{"compound": "wolframite-type gallium tantalate", "system": "Sc_Ga, 1 in every 4 substituted", "method": "MACE-MPA-0 (machine-learned potential)", "substitutional energy [eV]": -4.50}
{"compound": "ordered AgAlS₀.₅Se₁.₅", "space_group": "C2, No. 5", "system": "I_S, 1 in every 4 substituted", "method": "DFT-PBEsol", "substitutional energy [eV]": 2.15}
{"compound": "AlAs₆In₆Sb", "space_group": "Cm, No. 8", "system": "Si_As (site 2 of 6), 1 in every 18 substituted", "method": "MACE-MPA-0 (machine-learned potential)", "substitutional energy [eV]": 1.24}
{"compound": "CrPd₆Pt", "space_group": "P4/mmm, No. 123", "system": "Ag_Pt, 1 in every 4 substituted", "method": "hybrid DFT (HSE06)", "substitutional energy [eV]": -0.07}